DFT results

BiSb3Se2Te4, isolated sheet / GGA-PBEsol / unit cell dimension a: 4.182 Å / b lattice parameter: 7.251 Å / mean distance to the closest neighbouring atom: 2.968 Å / thickness excluding van der Waals radii: 7.090 Å / avg. distance from Bi to its 6 NNs: 3.032 Å
rutile chromium dioxide, substitutional Fe impurity at the Cr site, 12.5% Fe-doped / RPBE / density of electronic states g(E) within roughly 0.4 eV on either side of the Fermi level: 0.411 states/eV per atom / spin polarization near the Fermi level: 43.92 % / total magnetic moment per cell: 16.08 μB / maximum site-projected spin moment: 2.086 μB
TlSe-type InTlTe2(101), film thickness 8.1 Å / GGA-PBEsol (remark: doubtful: the cells may differ in a second way, such as a distortion that only some of them made, so their differences needn't come from the stated change) / ionization potential: 4.50 eV
ZrRuSi2 (Pmc21), (010) surface, 14.1 Å film / GGA-PBE / density of electronic states g(E) within roughly 0.2 eV on either side of the Fermi level: 0.633 states/eV per atom
Fe2Co5 (No. 12) / EAM (force field) / bulk modulus B_0: 160 GPa
potassium chromite (No. 12), neutral interstitial H atom, 32-atom host supercell / mBJ / total magnetic moment per cell: 1 μB / maximum site-projected spin moment: 2.730 μB
Zr6CN5 (P2/m), neutral C-on-N antisite (site 2 of 3), 24-atom cell / GGA-PBEsol / mean radial displacement of the defect's first coordination shell (positive outward): -0.015 Å / maximum host-atom displacement Δr_max: 0.032 Å
CuPt-ordered Ga2PAs(11-20) (No. 160), film thickness 4.0 Å / GGA-PBEsol / ionization potential: 5.01 eV